An atomically thin sheet of SnTiF8 (isotropic in-plane strain of -2%) was studied in PBE, where its average nearest-neighbour interatomic distance equals 1.875 Å, its thickness d from the bottommost to the topmost atom equals 3.801 Å, its minimum first-shell distance around F equals 1.785 Å and its first-shell F bond distance (max.) equals 2.043 Å.

Within PBE, Ni2CoRuSi8 (space group P4mm, tetragonal) ((001)-plane biaxial strain: +1%, cell clamped out of plane) is found to have an average nearest-neighbour interatomic distance of 2.355 Å, a minimum first-shell distance around Si of 2.311 Å and a first-shell Si bond distance (max.) of 3.045 Å.